Computed values

compound & system & theory & remark & result \\
\hline
O vacancy in the near-interface region of amorphous Al2O3 on a single WSe2 layer & 5.8 Å into the amorphous Al2O3 from interface 1, total charge +1, reaction: H in the O vacancy → the vacancy + H on a nearby anion & r2SCAN+rVV10 + harmonic transition-state theory & one path at one site in one model; only H's modes are counted; no tunnelling; not checked against measurements & hydrogen-to-deuterium isotope effect on the forward reaction rate at 125 °C 1.8; hydrogen-to-deuterium isotope effect on the forward reaction rate at 400 °C 1.5 \\
S vacancy in the near-interface region of amorphous SiO2 on a single MoS2 layer & 1.5 Å into the monolayer MoS2 from interface 2, total charge +1, reaction: H in the S vacancy → the vacancy + H on a nearby anion & r2SCAN+rVV10 + harmonic transition-state theory & one path at one site in one model; may include a change elsewhere in the stack; only H's modes are counted; no tunnelling; not checked against measurements & hydrogen-to-deuterium isotope effect on the forward reaction rate at 125 °C 0.9; hydrogen-to-deuterium isotope effect on the forward reaction rate at 400 °C 1.1; KIE (kH/kD) of the reverse reaction at 125 °C 2.5; KIE (kH/kD) of the reverse reaction at 400 °C 1.8 \\
a Si dangling bond (backed by two Si and one O) near the interface of HfO2 on Si(001) & 0.6 Å into the Si from interface 2, the lower (001) face of Si against HfO2, total charge 0, reaction: Si-H + HF → Si-F + H2 & r2SCAN + harmonic transition-state theory & one path at one site in one model; only H's modes are counted; no tunnelling; not checked against measurements & hydrogen-to-deuterium isotope effect on the forward reaction rate at 125 °C 2.1; hydrogen-to-deuterium isotope effect on the forward reaction rate at 400 °C 1.7; KIE (kH/kD) of the reverse reaction at 125 °C 1.6; KIE (kH/kD) of the reverse reaction at 400 °C 1.7 \\
a Ge dangling bond (backed by two Si and one Ge) near the interface of SiO2 on relaxed Si0.75Ge0.25(001) & 0.9 Å into the Si0.75Ge0.25 from interface 1, total charge 0, reaction: Ge-H → bare Ge + H in a nearby bond & r2SCAN + harmonic transition-state theory & one path at one site in one model; only H's modes are counted, with one too many at the saddle; no tunnelling; the same calculation in HSE06 missed its lab check & hydrogen-to-deuterium isotope effect on the forward reaction rate at 125 °C 1.1; hydrogen-to-deuterium isotope effect on the forward reaction rate at 400 °C 1.1 \\